Computed values

[PBEsol on r2SCAN+rVV10 geometries] LaScO3 crystallized in a perovskite lattice, (110) film, biaxial ε∥ = -2%, SG Pnma, pc axes a ≤ b (remark: not checked against measurements): mean Born effective charge Z*aa of La = 4.30 e, average Born effective charge of La along the b axis = 4.30 e, mean Born effective charge Z*cc of La = 3.98 e, mean Born effective charge Z*aa of Sc = 4.04 e, average Born effective charge of Sc along the b axis = 4.04 e, mean Born effective charge Z*cc of Sc = 4.10 e
[PBEsol on r2SCAN+rVV10 geometries] LaAlO3 crystallized in a perovskite lattice, (001) film at +2% biaxial strain, space group Imma, pseudocubic axes a ≤ b (remark: not checked against measurements): mean Born effective charge Z*aa of La = 4.49 e, average Born effective charge of La along the b axis = 4.49 e, mean Born effective charge Z*cc of La = 4.29 e, mean Born effective charge Z*aa of Al = 2.95 e, average Born effective charge of Al along the b axis = 2.95 e, mean Born effective charge Z*cc of Al = 2.92 e
[PBEsol on r2SCAN+rVV10 geometries] perovskite SrTiO3 with 2 La for Sr and 1 Sr vacancy in 8 formula units, lowest arrangement found, stress-free, space group P-4m2, pseudocubic axes a ≤ b ≤ c (remark: not checked against measurements): mean Born effective charge Z*aa of La = 4.02 e, average Born effective charge of La along the b axis = 4.02 e, mean Born effective charge Z*cc of La = 4.42 e, mean Born effective charge Z*aa of Sr = 2.55 e, average Born effective charge of Sr along the b axis = 2.55 e, mean Born effective charge Z*cc of Sr = 2.56 e